| crystal | case | method | remark | result |
|---|---|---|---|---|
| tetragonal (P42/nmc) Hf$_{0.5}$Zr$_{0.5}$O$_2$:Al with Al at a cation-site fraction of 6.25% and compensating V_O at an O-site fraction of 1.56% | in-plane lattice fixed to the polar phase's (001) plane at -1% biaxial strain, most stable orientation of this phase, one Hf$_{15}$Zr$_{15}$Al$_2$O$_{63}$ special quasirandom structure | r²SCAN+rVV10 | - | effective coordination number of Al 4.0; mean bond length of Al 1.810 Å; effective coordination number of Hf 6.2; mean bond length of Hf 2.110 Å; effective coordination number of Zr 6.7; mean bond length of Zr 2.145 Å |
| w-Al$_{0.75}$Sc$_{0.25}$N with 2.08% of the anion sites occupied by C and 2.08% by O | fully relaxed, single Al$_{36}$Sc$_{12}$CN$_{46}$O SQS | r²SCAN+rVV10 | - | effective coordination number of Al 4.0; mean bond length of Al 1.902 Å; effective coordination number of Sc 4.0; mean bond length of Sc 2.080 Å; effective coordination number of N 3.8; mean bond length of N 1.928 Å |
| aluminum-doped HfO$_2$ in the polar Pca2_1 phase, Al on 6.25% of cation sites with compensating V_O on 1.56% of O sites | in-plane lattice fixed to the polar phase's (111) plane at -1% biaxial strain, most stable orientation of this phase, one Hf$_{30}$Al$_2$O$_{63}$ special quasirandom structure | r²SCAN+rVV10 | - | effective coordination number of Al 5.0; mean bond length of Al 1.895 Å; effective coordination number of Hf 6.6; mean bond length of Hf 2.117 Å; effective coordination number of O 3.3; mean bond length of O 2.101 Å |
| wurtzite AlN with 8.33% Mg and 8.33% Ti on the cation sublattice | (0001) film, in-plane biaxial strain -1%, a single quasi-random Al$_{40}$Mg$_4$Ti$_4$N$_{48}$ configuration | r²SCAN+rVV10 | - | effective coordination number of Al 4.0; mean bond length of Al 1.882 Å; effective coordination number of Mg 4.0; mean bond length of Mg 2.031 Å; effective coordination number of Ti 3.9; mean bond length of Ti 1.915 Å |
| wurtzite AlN with 4.17% Zn and 4.17% Ge on the cation sublattice | fully relaxed, single Al$_{44}$Zn$_2$Ge$_2$N$_{48}$ SQS | r²SCAN+rVV10 | - | effective coordination number of Al 4.0; mean bond length of Al 1.888 Å; effective coordination number of Zn 4.0; mean bond length of Zn 2.018 Å; effective coordination number of Ge 4.0; mean bond length of Ge 1.873 Å |
| wurtzite AlN doped with 8.33% Gd on the cation sites | (0001) film, in-plane biaxial strain +3%, a single quasi-random Al$_{44}$Gd$_4$N$_{48}$ configuration | r²SCAN+rVV10 | - | effective coordination number of Al 4.0; mean bond length of Al 1.926 Å; effective coordination number of Gd 4.3; mean bond length of Gd 2.261 Å; effective coordination number of N 3.8; mean bond length of N 1.934 Å |
| wurtzite Al$_{0.67}$Sc$_{0.33}$N with charge-compensating vacancies on 2.08% of cation sites and 2.08% of N sites | fully relaxed, single Al$_{31}$Sc$_{16}$N$_{47}$ SQS | r²SCAN+rVV10 | - | effective coordination number of Al 3.9; mean bond length of Al 1.900 Å; effective coordination number of Sc 4.0; mean bond length of Sc 2.081 Å; effective coordination number of N 3.7; mean bond length of N 1.941 Å |
| rock salt Al0.67Sc0.33N with Lu on 4.17% of the cation sites | stress-free, one quasi-random Al30Sc16Lu2N48 cell | r²SCAN+rVV10 | - | effective coordination number of Al 5.8; mean bond length of Al 2.080 Å; effective coordination number of Sc 5.9; mean bond length of Sc 2.170 Å; effective coordination number of Lu 5.9; mean bond length of Lu 2.206 Å |
| wurtzite AlN doped with 4.17% Gd on the cation sites | fully relaxed, single Al$_{46}$Gd$_2$N$_{48}$ SQS | r²SCAN+rVV10 | - | effective coordination number of Al 4.0; mean bond length of Al 1.895 Å; effective coordination number of Gd 4.0; mean bond length of Gd 2.206 Å; effective coordination number of N 3.9; mean bond length of N 1.898 Å |
| wurtzite AlN doped with 8.33% B on the cation sites | (0001) film, in-plane biaxial strain +1%, a single quasi-random Al$_{44}$B$_4$N$_{48}$ configuration | r²SCAN+rVV10 | - | effective coordination number of Al 4.0; mean bond length of Al 1.892 Å; effective coordination number of B 4.0; mean bond length of B 1.668 Å; effective coordination number of N 3.8; mean bond length of N 1.860 Å |
| layered hexagonal AlN alloyed with In (33.3% of the cation sublattice), flat layers imposed | in-plane lattice fixed to that of wurtzite (0001) at 0% biaxial strain, one Al$_{32}$In$_{16}$N$_{48}$ special quasirandom structure | r²SCAN+rVV10 | - | effective coordination number of Al 3.4; mean bond length of Al 1.826 Å; effective coordination number of In 3.5; mean bond length of In 2.050 Å; effective coordination number of N 3.1; mean bond length of N 1.866 Å |
| wurtzite AlN with 8.33% Be and 8.33% Ge on the cation sublattice | fully relaxed, single Al$_{40}$Be$_4$Ge$_4$N$_{48}$ SQS | r²SCAN+rVV10 | - | effective coordination number of Al 4.0; mean bond length of Al 1.883 Å; effective coordination number of Be 4.0; mean bond length of Be 1.821 Å; effective coordination number of Ge 4.0; mean bond length of Ge 1.869 Å |
| wurtzite AlN with 4.17% In and 4.17% Y on the cation sublattice | fully relaxed, single Al$_{44}$In$_2$Y$_2$N$_{48}$ SQS | r²SCAN+rVV10 | - | effective coordination number of Al 4.0; mean bond length of Al 1.897 Å; effective coordination number of In 4.0; mean bond length of In 2.114 Å; effective coordination number of Y 4.0; mean bond length of Y 2.183 Å |
| scandium-doped wurtzite AlN (16.7% of cation sites) with dopants only in alternate basal planes | fully relaxed Al$_{40}$Sc$_8$N$_{48}$ supercell | r²SCAN+rVV10 | - | effective coordination number of Al 4.0; mean bond length of Al 1.900 Å; effective coordination number of Sc 4.0; mean bond length of Sc 2.050 Å; effective coordination number of N 3.9; mean bond length of N 1.916 Å |
| w-Al$_{0.67}$Sc$_{0.33}$N with 4.17% of the anion sites occupied by C and 4.17% by O | fully relaxed, single Al$_{32}$Sc$_{16}$C$_2$N$_{44}$O$_2$ SQS | r²SCAN+rVV10 | - | effective coordination number of Al 4.0; mean bond length of Al 1.909 Å; effective coordination number of Sc 4.1; mean bond length of Sc 2.084 Å; effective coordination number of N 3.8; mean bond length of N 1.946 Å |
| layered hexagonal (held flat) Al0.75Sc0.25N with Y on 4.17% of the cation sites | stress-free, one quasi-random Al34Sc12Y2N48 cell | r²SCAN+rVV10 | - | effective coordination number of Al 4.5; mean bond length of Al 1.973 Å; effective coordination number of Sc 4.8; mean bond length of Sc 2.109 Å; effective coordination number of Y 4.9; mean bond length of Y 2.199 Å |
| wurtzite AlN doped with 16.7% In on the cation sites | (0001) film, in-plane biaxial strain -3%, a single quasi-random Al$_{40}$In$_8$N$_{48}$ configuration | r²SCAN+rVV10 | - | effective coordination number of Al 4.0; mean bond length of Al 1.872 Å; effective coordination number of In 4.0; mean bond length of In 2.087 Å; effective coordination number of N 3.8; mean bond length of N 1.889 Å |
| wurtzite Al0.67Sc0.33N with La on 16.7% of the cation sites | (0001) film at +2% biaxial strain, one quasi-random Al24Sc16La8N48 cell | r²SCAN+rVV10 | - | effective coordination number of Al 3.9; mean bond length of Al 1.933 Å; effective coordination number of Sc 4.1; mean bond length of Sc 2.129 Å; effective coordination number of La 4.3; mean bond length of La 2.393 Å |
| layered hexagonal Al$_{0.75}$Sc$_{0.25}$N alloyed with Ga (16.7% of the cation sublattice), flat layers imposed | in-plane lattice fixed to that of wurtzite (0001) at -3% biaxial strain, one Al$_{28}$Sc$_{12}$Ga$_8$N$_{48}$ special quasirandom structure | r²SCAN+rVV10 | - | effective coordination number of Al 3.2; mean bond length of Al 1.773 Å; effective coordination number of Ga 3.0; mean bond length of Ga 1.800 Å; effective coordination number of Sc 3.8; mean bond length of Sc 1.987 Å |
| tetragonal (P42/nmc) HfO$_2$:Al with Al at a cation-site fraction of 12.5% and compensating V_O at an O-site fraction of 3.12% | in-plane lattice fixed to the polar phase's (111) plane at -2% biaxial strain, most stable orientation of this phase, one Hf$_{28}$Al$_4$O$_{62}$ special quasirandom structure | r²SCAN+rVV10 | the tetragonal cell is distorted, and is tetragonal only on average | effective coordination number of Al 4.4; mean bond length of Al 1.813 Å; effective coordination number of Hf 6.6; mean bond length of Hf 2.120 Å; effective coordination number of O 3.1; mean bond length of O 2.071 Å |
| wurtzite AlN with Zn on 16.7% of the cation sites and Hf on 16.7% of the cation sites | (0001) film at 0% biaxial strain, one quasi-random Al32Zn8Hf8N48 cell | r²SCAN+rVV10 | - | effective coordination number of Al 3.9; mean bond length of Al 1.898 Å; effective coordination number of Zn 3.9; mean bond length of Zn 2.036 Å; effective coordination number of Hf 4.0; mean bond length of Hf 2.043 Å |
| layered hexagonal AlN alloyed with Er (25% of the cation sublattice), flat layers imposed | fully relaxed, single Al$_{36}$Er$_{12}$N$_{48}$ SQS | r²SCAN+rVV10 | - | effective coordination number of Al 4.2; mean bond length of Al 1.963 Å; effective coordination number of Er 4.8; mean bond length of Er 2.220 Å; effective coordination number of N 4.0; mean bond length of N 2.001 Å |
| zinc blende Al0.67Sc0.33N with Ge on 12.5% of the cation sites and compensating vacancies on 4.17% of the cation sites | stress-free, one quasi-random Al24Sc16Ge6N48 cell | r²SCAN+rVV10 | - | effective coordination number of Al 3.9; mean bond length of Al 1.904 Å; effective coordination number of Sc 3.9; mean bond length of Sc 2.073 Å; effective coordination number of Ge 3.9; mean bond length of Ge 1.876 Å |
| wurtzite AlN with 16.7% Mg and 16.7% Hf on the cation sublattice | (0001) film, in-plane biaxial strain -3%, a single quasi-random Al$_{32}$Mg$_8$Hf$_8$N$_{48}$ configuration | r²SCAN+rVV10 | - | effective coordination number of Al 3.9; mean bond length of Al 1.879 Å; effective coordination number of Mg 3.9; mean bond length of Mg 2.030 Å; effective coordination number of Hf 3.9; mean bond length of Hf 2.021 Å |
| layered hexagonal Al$_{0.83}$Sc$_{0.17}$N (held flat) where O fills 6.25% of the anion sites and compensating vacancies fill 2.08% of the cation sites | fully relaxed, single Al$_{39}$Sc$_8$N$_{45}$O$_3$ SQS | r²SCAN+rVV10 | - | effective coordination number of Al 4.6; mean bond length of Al 1.953 Å; effective coordination number of Sc 4.9; mean bond length of Sc 2.091 Å; effective coordination number of N 4.6; mean bond length of N 1.974 Å |
| Ca/Ti co-doped zinc-blende AlN (4.17% Ca and 4.17% Ti, as fractions of cation sites) | fully relaxed, single Al$_{44}$Ca$_2$Ti$_2$N$_{48}$ SQS | r²SCAN+rVV10 | - | effective coordination number of Al 4.0; mean bond length of Al 1.896 Å; effective coordination number of Ti 4.0; mean bond length of Ti 1.919 Å; effective coordination number of Ca 4.0; mean bond length of Ca 2.207 Å |
| B:AlN (layered hexagonal, held planar, 25 cat.% B, full dopant columns along [0001]) | fully relaxed Al$_{36}$B$_{12}$N$_{48}$ supercell | r²SCAN+rVV10 | - | effective coordination number of Al 3.5; mean bond length of Al 1.865 Å; effective coordination number of B 2.9; mean bond length of B 1.561 Å; effective coordination number of N 2.8; mean bond length of N 1.731 Å |
| (Zn, V)-codoped AlN in the rocksalt structure (4.17% and 2.08% of cation sites, respectively) | fully relaxed, single Al$_{45}$Zn$_2$VN$_{48}$ SQS | r²SCAN+rVV10 | - | effective coordination number of Al 6.0; mean bond length of Al 2.020 Å; effective coordination number of V 5.7; mean bond length of V 1.976 Å; effective coordination number of Zn 6.0; mean bond length of Zn 2.121 Å |
| antipolar Pbca-HfO$_2$ with 6.25% of the host cations replaced by aluminum and 6.25% by tantalum | fully relaxed, single Hf$_{28}$Al$_2$Ta$_2$O$_{64}$ SQS | r²SCAN+rVV10 | - | effective coordination number of Al 5.4; mean bond length of Al 1.976 Å; effective coordination number of Hf 6.8; mean bond length of Hf 2.130 Å; effective coordination number of Ta 6.7; mean bond length of Ta 2.045 Å |
| wurtzite Al0.67Sc0.33N with La on 8.33% of the cation sites | (0001) film at +3% biaxial strain, one quasi-random Al28Sc16La4N48 cell | r²SCAN+rVV10 | - | effective coordination number of Al 3.9; mean bond length of Al 1.940 Å; effective coordination number of Sc 4.2; mean bond length of Sc 2.123 Å; effective coordination number of La 4.3; mean bond length of La 2.373 Å |
| tetragonal P42/nmc HfO$_2$ co-doped with Al on 6.25% of cation sites and F on 3.12% of anion sites | fully relaxed, single Hf$_{30}$Al$_2$O$_{62}$F$_2$ SQS | r²SCAN+rVV10 | - | effective coordination number of Al 4.4; mean bond length of Al 1.842 Å; effective coordination number of Hf 6.5; mean bond length of Hf 2.125 Å; effective coordination number of O 3.1; mean bond length of O 2.103 Å |
| perovskite compound LaAlO$_3$ | (001) layer biaxially strained by -1%, I4/mcm space group | r²SCAN+rVV10 | not checked against measurements | effective coordination number of Al 6; largest displacement of Al from its ideal site 0.00 Å; largest displacement of O from its ideal site 0.19 Å |